Simulation summary

Within r²SCAN+rVV10, NiVTe4 in C2/m is found to have a ρλ figure of merit along the worst transport axis of 54.1 ×10⁻¹⁶ Ω m².
Within r²SCAN+rVV10, Ca3AuSb in P21/m is found to have a ρλ figure of merit along the worst transport axis of 82.3 ×10⁻¹⁶ Ω m² and a degree of spin polarization of the current of 12 %.
Within r²SCAN, Ni2CuB in C2/m is found to have a ρλ figure of merit along the worst transport axis of 16.5 ×10⁻¹⁶ Ω m².
Within r²SCAN, CuGaAl in P42/mmc is found to have a ρλ figure of merit along the worst transport axis of 10.0 ×10⁻¹⁶ Ω m².
Within r²SCAN, Fe3AuAl4 in P4/mmm is found to have a ρλ figure of merit along the worst transport axis of 23.5 ×10⁻¹⁶ Ω m² and a degree of spin polarization of the current of 38 %.
Within r²SCAN, TaNbO4 in P2/c is found to have a ρλ figure of merit along the worst transport axis of 136 ×10⁻¹⁶ Ω m².
Ti4InBi in Cmmm was studied in r²SCAN, where its ρλ figure of merit along the worst transport axis equals 22.3 ×10⁻¹⁶ Ω m².
D019 WCo3 was studied in r²SCAN, where its ρλ figure of merit along the worst transport axis equals 19.5 ×10⁻¹⁶ Ω m².
Within r²SCAN+rVV10, Ba3Au2Bi2 in C2/m is found to have a ρλ figure of merit along the worst transport axis of 107 ×10⁻¹⁶ Ω m².
ScNbZn6 in P4/mmm was studied in r²SCAN, where its ρλ figure of merit along the worst transport axis equals 34.9 ×10⁻¹⁶ Ω m².
Within r²SCAN+rVV10, Y4SnS2 in Cmcm is found to have a ρλ figure of merit along the worst transport axis of 38.1 ×10⁻¹⁶ Ω m².
ScAu2Al4 in Pnma was studied in r²SCAN, where its ρλ figure of merit along the worst transport axis equals 67.6 ×10⁻¹⁶ Ω m².
Within r²SCAN, Ir2MoAl in P4/mmm is found to have a ρλ figure of merit along the worst transport axis of 14.5 ×10⁻¹⁶ Ω m².
Within r²SCAN, MnIr3 in I4/mmm is found to have a ρλ figure of merit along the worst transport axis of 14.8 ×10⁻¹⁶ Ω m².
Within r²SCAN, BaCa4Ag2 in P21/m is found to have a ρλ figure of merit along the worst transport axis of 33.1 ×10⁻¹⁶ Ω m² and a degree of spin polarization of the current of -3 %.
ScZnGa4 in Immm was studied in r²SCAN, where its ρλ figure of merit along the worst transport axis equals 14.4 ×10⁻¹⁶ Ω m².